DFT results

r²SCAN ΔSCF on r²SCAN+rVV10 geometries predicts that a C atom (in C4H12NSi; bonded to 3 H and N; C-N 1.46 Å) of reacted SiMe2(NMe2)2 (split into C4H12NSi (on Ta) and C2H6N (on Ta)) on bare θ-TaN(0001), ending in Ta (coverage 1.12 per nm²) (remark: not checked against measurements; the surface is metastable, as it has a lower form; other products may be lower) has an EB(C 1s) + Φ(adsorbate-free surface) − EB(C 1s, C bonded to 3 H and N in SiMe2(NMe2)2 gas) of -0.14 eV, an initial-state part of the C 1s shift (relative to C bonded to 3 H and N in gaseous SiMe2(NMe2)2, after adding the adsorbate-free surface's work function) of 2.46 eV and a final-state (screening) part of the C 1s shift (relative to C bonded to 3 H and N in gaseous SiMe2(NMe2)2, after adding the adsorbate-free surface's work function) of -2.60 eV. optB86b-vdW on r²SCAN geometries predicts that Pd on the N site (Pd(N)) in Nb2N (niobium subnitride) (No. 162) (the lowest of the inequivalent sites, rich limits set by the pure elements or spontaneous vacancies, ignoring other compounds) (remark: not checked against measurements) has a defect formation energy of dissolved Pd, Nb-rich chemical potentials, bulk Pd reference of 4.14 eV and a defect formation energy of dissolved Pd, N-rich chemical potentials, bulk Pd reference of 7.29 eV. optB86b-vdW on r²SCAN geometries predicts that vanadium on the Si site in NiSi (nickel monosilicide) (No. 62) (rich limits set by the pure elements or spontaneous vacancies, ignoring other compounds) (remark: not checked against measurements) has a defect formation energy of dissolved V, Ni-rich chemical potentials, bulk V reference of 0.75 eV and a defect formation energy of dissolved V, Si-rich chemical potentials, bulk V reference of 1.73 eV. rev-vdW-DF2 gives the breakup of surface-bound (CH3)2NNH2 into adsorbed N(CH3)2 and NH2 fragments on the (111) face of rhodium already carrying 3.0 PF3 per square nanometer (1.01 nm² cell) (remark: this method missed its lab check on clean surfaces' barriers; the layer rearranges into a higher form than its reference, and a lower one may exist) an activation energy from the adsorbed reactant of 0.71 eV and an ETS(covered) − ETS(clean), both relative to the gas phase of 0.00 eV. TASK on r²SCAN geometries gives cubic BN (F-43m) with Si at 1.56% of the N positions and a dopant density of 1.3 × 10²¹ /cm³ (periodic array of neutral dopants, at the undoped r2SCAN lattice, site symmetry 3m, no spin-orbit coupling) (remark: not checked against measurements; another form is close in energy, and other methods may prefer it) a Si character at the bottom of the conduction band of 2.2 % and a spin splitting at the bottom of the conduction band (E_minority − E_majority) of 0.028 eV. rev-vdW-DF2 with HSE06 band edges gives P on S's site in Zn4SeS3 (P-43m) (an ordered alloy, with the pure elements as reservoirs) (remark: not checked against measurements) a formation energy ΔEf with the Fermi level at the center of the bandgap of 1.82 eV and a ground-state defect charge for EF − EV = Eg/2 of -1 e. PBEsol on HSE06 geometries predicts that an O vacancy (charge 0; 3.0 Å into the amorphous Al2O3 from the interface at the Ga face (0001) of Al0.25Ga0.75N; nearest its centre are Al at 1.9 Å, Al at 2.0 Å and Al at 2.0 Å) in a stack of Al2O3 on Al0.25Ga0.75N(0001) (remark: atoms' shifts narrowly missed their lab check; one small model of the interface; the glass has partly ordered) has an initial-state contribution to the defect-induced Al 2p binding-energy shift of an atom 1.9 Å from the defect's center of -0.06 eV, an initial-state ΔBE(Al 2p) due to the defect (single atom, lower ΔBE of 2 site types 2.0 Å from defect center) of -0.15 eV, a change in Al 2p binding energy on introducing the defect (initial-state model, single atom, higher in value of 2 kinds of site 2.0 Å from the defect centre) of 0.09 eV, an initial-state contribution to the defect-induced Al 2p binding-energy shift of an atom 2.3 Å from the defect's center of 0.02 eV, an initial-state contribution to the defect-induced O 1s binding-energy shift of an atom 2.5 Å from the defect's center of 0.09 eV and a defect-induced O 1s XPS binding energy shift in the initial-state approximation, averaged over 3 atoms located 2.6 Å from the center of the defect of 0.18 eV. LAK with a full core hole on r²SCAN geometries gives an O atom (neighbours Ga at 1.79 Å (which has 4 O), Ga at 1.82 Å (4 O), Zn at 2.10 Å (5 O); 3.01 Å from the defect) at an O vacancy (charge +2; the missing O was bonded to 3 Ga; nearest metals Ga at 2.0 Å, Ga at 2.5 Å, Ga at 3.1 Å, Ga at 3.5 Å and Ga at 3.5 Å) in amorphous Ga-Zn oxide (Ga:Zn = 2:1) (remark: such values missed their lab check; a learned potential made the glass) a ΔE_onset (O K-edge XAS, relative to the same atom without the defect) of -0.20 eV and an O K-edge NEXAFS centroid shift referenced to the same atom without the defect of 0.02 eV. r²SCAN+rVV10 predicts that NaCl-type Al0.75Sc0.25N with 4.17% Mg and 4.17% Hf substitution on the cation sublattice (stress-free, one quasi-random Al32Sc12Hf2Mg2N48 cell) (remark: this method missed its lab check) has an E − Ewz of 118.8 meV per formula unit. HSE06 gives H_i in the interfacial region of GeO2 on Ge(001) (7.7 Å into the Ge from interface 2, bonded to 2 Ge at charge +1, bonded to 1 Ge at charge -1, Fermi level at the VBM of Ge, against H2 molecules) (remark: one site in one model; its depth differs with its charge; not checked against measurements) an E_f (q = -1) of 1.93 eV. r²SCAN+rVV10 predicts that a top Mg atom (originally bonded to 5 O) carrying 2 Cl and 2 NMe3 (the surface has 2 H on its O atoms) on bare MgO(100) (1.41 nm² cell) (remark: a state may be metastable) has a Bader charge q of the magnesium atom of 1.73 e, a total Bader charge of the ligands of -1.83 e, a displacement of the Mg atom away from the surface of 2.40 angstrom, a shortest Mg-surface bond distance, d_min of 2.00 angstrom and a remaining back-bond count of the Mg atom to the surface of 1. r²SCAN with semicore states gives an O atom (bonded to 2 In and 2 Zn at 1.99 to 2.28 Å) in amorphous In-Ga-Zn oxide (In:Ga:Zn = 2:1:3) (defect-free, quenched sample 4) (remark: such values missed their lab check; a learned potential made the glass) a ¹⁷O quadrupolar coupling constant C_Q of 2.82 MHz. HSE06 at r²SCAN's lattice predicts that C on O's site next to Sr on Zr's site in monoclinic ZrO2 (P21/c) (charge +2, at a 3-fold site of O, C1 symmetry, local vibrational mode: the highest of 3) (remark: its lab check passed, but had no case like this; the structure may be metastable in r2SCAN) has a wave number within the harmonic approximation of 1360 cm^-1. HSE06 gives N on O's site next to Sr on Hf's site in HfZrO4 (Pc) (polar orthorhombic phase, Hf and Zr in alternate (001) planes, charge 0, spin 1/2, on the O site with 2 Hf and 1 Zr at a mean 2.11 Å, about C1 symmetry, nucleus: Zr with 6 O at 1.99 to 2.26 Å and 1 N at 2.19 Å, 2.19 Å from the atom with the most spin) (remark: the isotropic part is numerically unsure by about 3 MHz; the isotropic part lacks core polarization) a ⁹¹Zr principal hyperfine coupling constant of smallest magnitude of 7.80 MHz, an intermediate-magnitude principal value of the ⁹¹Zr hyperfine tensor of 8.33 MHz and a ⁹¹Zr hyperfine interaction tensor eigenvalue of greatest magnitude of 9.75 MHz. HSE06 ΔSCF on r²SCAN+rVV10 geometries predicts that an F atom (bonded to 4 Hf of the surface) of reacted NF3 (split into NO (with O from the slab, with no bond to the surface) and 3 × F (on Hf)) on amorphous HfO2 surface at a coverage of 6.7 F atoms per nm² (coverage 0.84 per nm²) (remark: not checked against measurements; one small patch, and a learned potential made the glass; the surface is metastable, as it has a lower form; other products may be lower) has a F 1s BE shift (reference: F attached to N in NF3 vapor) of -3.64 eV. r2SCAN predicts that an ordered substitutional alloy with Re occupying 1/16 of the Mo sites in Mo (molybdenum) (No. 229) (neutral Mo15Re cell of symmetry Pm-3m, in tension along [100], other stresses relaxed) has a lateral strain ε_lat normal to the plane containing the load axis and [010] at 1% longitudinal tensile strain of -0.3 %, a lateral strain ε_lat normal to the plane containing the load axis and [010] at 2.5% longitudinal tensile strain of -0.6 %, a lateral strain ε_lat normal to the plane containing the load axis and [010] at 5% longitudinal tensile strain of -1.2 %, a lateral strain ε_lat normal to the plane containing the load axis and [010] at 7.5% longitudinal tensile strain of -1.8 %, a lateral strain ε_lat normal to the plane containing the load axis and [010] at 10% longitudinal tensile strain of -2.5 % and a lateral strain ε_lat normal to the plane containing the load axis and [010] at 12.5% longitudinal tensile strain of -3.3 %. rev-vdW-DF2 gives the decomposition of surface-bound CHNH to surface-bound CNH and hydrogen adatom on Pt(111) (remark: this method missed its lab check) an activation energy from the adsorbed reactant of 1.00 eV. r²SCAN ΔSCF on r²SCAN+rVV10 geometries gives a surface O atom (bonded to 2 H and Zn; donating 2 H bonds to O; 0.5 Å above the adsorbate-free surface's top heavy atom) beside reacted SiHMe3 (split into C3H9Si (on O) and H (on Zn)) on hydroxylated wurtzite ZnO(0001) surface with 5.6 OH per nm² in bridge sites (coverage 0.92 per nm²) (remark: its lab check passed, but had no case like this; the slab has an unscreened polarization field; the slab's own field lowers the top's lines by roughly 0.2 eV against the substrate's; other products may be lower) an O 1s binding energy (referenced to the vacuum level of the adsorbate-free surface, calibrated to one measured line) of 536.14 eV, a ΔBE(O 1s) vs. the substrate peak of 2.87 eV and a ΔBE_initial(O 1s) vs. substrate peak of 1.11 eV. r²SCAN+rVV10 gives the reaction Sr-O + HF → Sr-F + H-O of one molecule with one Sr-O bond in amorphous SrTiO3 network (at one 2.59 Å bond picked as typical, with the attacked Sr bonded to 7 O, and the leaving O to 1 Ti and 3 Sr at angles of 106°, 110° and 118° to the bond, before the molecule comes) (remark: a learned potential made the glass) a Bader charge on the attacked Sr atom of 1.63 e and a q_Bader(leaving O) of -1.27 e. LAK ΔSCF on r²SCAN geometries predicts that an O atom (of a hydroxyl; neighbours Ga at 1.91 Å (which has 4 O), In at 2.29 Å (6 O), In at 2.33 Å (6 O); H at 0.991 Å; 0.99 Å from the defect) at interstitial H (charge +1; as a hydroxyl; nearest metals Ga at 2.4 Å, Ga at 2.5 Å, In at 2.5 Å, Ga at 2.6 Å and In at 2.8 Å) in amorphous In-Ga oxide (In:Ga = 1:2) (remark: a learned potential made the glass; without the cell's charged background, about 0.2 eV higher per unit of positive charge) has an O 1s chemical shift in binding energy, referenced to the average of all O sites in the defect-free film of 1.79 eV. HSE06 (partly with r²SCAN force constants) + T-matrix and Boltzmann transport predicts that Nb on Ga's site in wurtzite GaN (P63mc) (charge +1, 1 unpaired electron, no free-carrier scattering, 1e20 defects/cm³, averaged over directions) (remark: the same calculation in r2SCAN missed its lab check on dopants that give free carriers; the defect's scattering is probably a little low; leaves out scattering by the defect's spin or reorientation; from a small supercell, whose images affect the defect strongly) has a κL (300 K, defect IFC perturbation only) of 112 W/(m·K). rev-vdW-DF2 gives the reaction Co(tmeda)Cl2* → Co(CH3N(CH3)CH2CHN(CH3)CH3)Cl2* + H* on Si-terminated CoSi2(111) precovered with 6.1 Co per nm² (1.49 nm² cell, tmeda: tetramethylethylenediamine) (remark: this method missed its lab check on clean surfaces' barriers; an adsorbed state may be short-lived; the barrier may be too high, as the path starts above the reactants' lowest state) an activation energy from the adsorbed reactant of 1.25 eV. LAK with a full core hole on r²SCAN geometries predicts that an O atom (neighbours Ga at 1.90 Å (which has 4 O), Ga at 1.90 Å (5 O), Ga at 2.12 Å (5 O), Zn at 2.14 Å (4 O); 3.09 Å from the defect) at an O vacancy (charge +2; the missing O was bonded to 3 Ga and 1 Zn; nearest metals Ga at 2.1 Å, Ga at 2.3 Å, Ga at 2.8 Å, Zn at 2.9 Å and Ga at 3.1 Å) in gallium zinc oxide (amorphous, 5 Ga per 1 Zn) (remark: such values missed their lab check; a learned potential made the glass; includes a lasting rearrangement of the glass) has a ΔE_onset (O K-edge XAS, relative to the same atom without the defect) of 0.26 eV and an O K-edge NEXAFS centroid shift referenced to the same atom without the defect of 0.02 eV. HSE06-D3(BJ)//r²SCAN+rVV10 predicts that the reaction C(CH3)3* → H* + CH2C(CH3)2(g) (β-hydride elimination; the group's β H atom goes to a surface Ga atom that is two bonds from its site) at the two atoms of one dimer (Ga-C(CH3)3 and bare As) on otherwise clean c(4×4)α-reconstructed GaAs(001) (the dimer is the middle one of its block, 1.28 nm² cell) (remark: not checked against measurements; its electronic state is in doubt) has an Ea of 1.86 eV. PBEsol gives the band of the rock of CH3 bonded to C (mixed with the C-C stretch of CH3 bonded to C; the 3rd highest in wavenumber of 4 such; 2 modes per cell) at the reacting site before the step O-AlMe(OiPr)* + H2O → O-Al(OH)(OiPr)* + CH4 (earlier: AlMe2(OiPr) monomer binds at O-H and loses Me as CH4) on amorphous InGaZnO4 with 6.9 OH per nm² (1.2 nm² cell) (remark: not checked against measurements; one small patch, and a learned potential made the glass) an IR intensity per cell from the dynamic dipole normal to the surface of 0.4 km/mol. r2SCAN gives one impact of a neutral 25 eV Xe atom on amorphous SiO2 covered with Si-CH3 at 4.1 per 100 Å² (incident along the normal, on a line that passes 0.98 Å from H 1.2 Å above the top and 1.54 Å from H 1.4 Å above the top, slab at 0 K, at the moment of the greatest force on the projectile) (remark: not checked against measurements; one trajectory, not a mean; a learned potential made the glass) a potential energy change ΔE_pot from the resting slab and far-off projectile of 6.43 eV. HSE06 predicts that a Bi-vacancy complex (Bi(Si)–V(Si)) in c-elemental silicon (charge 0, spin 1/2, about Cs symmetry, nucleus: Bi with 3 Si at 2.71 Å, part of the defect, 3.35 Å from the atom with the most spin) (remark: the ground state is unsure; may be spin-contaminated; the isotropic part lacks core polarization) has an isotropic ²⁰⁹Bi hyperfine coupling a of 1854 MHz and an anisotropic ²⁰⁹Bi hyperfine constant b (A∥ = a + 2b) of 67.5 MHz. PW6B95-D3(BJ)//ωB97X-D3(BJ) gives the gas-phase formation of SiBr2F2 and HBr from SiBr3F and HF by protonolysis a reaction enthalpy ΔHr (298 K) of -57.6 kJ mol⁻¹. PBEsol ΔSCF on r²SCAN+rVV10 geometries predicts that a C atom (bonded to 3 H and C; one of 2 alike) of intact adsorbed iPrOH on Ir(111), with a quarter layer of O in fcc hollows (2×2) (coverage 0.98 per nm²) (remark: not checked against measurements; the hole is probably overscreened in this small cell) has a core-level C 1s binding-energy shift (relative to C bonded to 3 H and C in gaseous iPrOH, a mean over 2 such atoms, after adding the adsorbate-free surface's work function) of -0.17 eV. HISS predicts that the O–vacancy complex (O(C)–V(C)) in 4H-carborundum (on the hexagonal site of C and the quasi-cubic site of C, net spin 1 μB at charge +1 and 0 μB at charge 0) (remark: this method missed its lab check) has a donor level (1+/0) above Ev of 2.03 eV and a donor level (1+/0) below Ec of 1.65 eV. r²SCAN ΔSCF on r²SCAN+rVV10 geometries predicts that a surface N atom (bonded to 3 Si, and to Al of the adsorbate; 0.1 Å below the adsorbate-free surface's top heavy atom) beside reacted AlMe3 (split into CH3Al (on N) and 2 × CH3 (on Si)) on clean β-Si3N4(10-10) surface (coverage 0.76 per nm²) (remark: its lab check passed, but had no case like this; other products may be lower) has a N 1s binding energy (referenced to the vacuum level of the adsorbate-free surface, calibrated to one measured line) of 404.18 eV, a ΔBE(N 1s) vs. the substrate peak of 0.67 eV, a ΔBE_initial(N 1s) vs. substrate peak of 0.73 eV and a final-state contribution to the N 1s core-level shift relative to the substrate peak of -0.06 eV. r2SCAN gives P at the Σ5 (310)[001] symmetric tilt grain boundary in bcc W (substituting for W 1.2 Å from the boundary plane, one solute atom per 0.79 nm²) (remark: this method missed its lab check) a dopant or impurity segregation energy, bulk W substitutional site as zero (negative if trapped) of -1.87 eV.